* LaYTe$_3$ (No. 63): HSE06 with spin-orbit coupling where it matters, at 300 K valence-band DOS effective mass m$_d$* from HSE06 0.38 mₑ
* AgMg$_2$InS$_4$ (No. 31), carriers: holes: HSE06 with spin-orbit coupling where it matters, at 300 K valence-band DOS effective mass m$_d$* from HSE06 2.16 mₑ
* kesterite Ag$_2$ZnSiSe$_4$: HSE06 with spin-orbit coupling where it matters, at 300 K valence-band DOS effective mass m$_d$* from HSE06 1.58 mₑ
* CdAl$_4$As$_4$Se (No. 160): HSE06 with spin-orbit coupling where it matters, at 300 K valence-band DOS effective mass m$_d$* from HSE06 0.65 mₑ
* AgCuAl2Te4 (I-4): HSE06 with spin-orbit coupling where it matters, at 300 K valence-band DOS effective mass m$_d$* from HSE06 0.58 mₑ
* wurtz-stannite Cu$_2$HgSiS$_4$: HSE06 with spin-orbit coupling where it matters, at 300 K valence-band DOS effective mass m$_d$* from HSE06 1.22 mₑ
* ZnGa$_2$GeN$_4$ (No. 121): HSE06 with spin-orbit coupling where it matters, at 300 K valence-band DOS effective mass m$_d$* from HSE06 1.27 mₑ
* Ag$_2$MgGeTe$_4$ (No. 82), carriers: holes: HSE06 with spin-orbit coupling where it matters, at 300 K valence-band DOS effective mass m$_d$* from HSE06 0.50 mₑ
* In2SiTe4 (I-4): HSE06 with spin-orbit coupling where it matters, at 300 K valence-band DOS effective mass m$_d$* from HSE06 1.91 mₑ
* ordered CuBSe$_{0.5}$S$_{1.5}$ (No. 5): HSE06 with spin-orbit coupling where it matters, at 300 K valence-band DOS effective mass m$_d$* from HSE06 0.74 mₑ
* Ag$_2$MgSnTe$_4$ (No. 82), carriers: holes: HSE06 with spin-orbit coupling where it matters, at 300 K valence-band DOS effective mass m$_d$* from HSE06 0.49 mₑ
* CdBe2Se3 (Cmc21), carriers: holes: HSE06 with spin-orbit coupling where it matters, at 300 K valence-band DOS effective mass m$_d$* from HSE06 0.63 mₑ